Within B2GP-PLYP-D3(BJ)//ωB97X-D3(BJ), gaseous Te(NH2)(NEt2) (name: amido(diethylamido)tellurium) (remark: not checked against measurements; the ion is at best metastable) is found to have an adiabatic ionization energy of 7.00 eV.
gaseous TeH(NEt2) (name: (diethylamido)hydridotellurium) was studied in CCSD(T)//ωB97X-D3(BJ) (remark: not checked against measurements; the ion is at best metastable), where its adiabatic ionization energy equals 7.33 eV.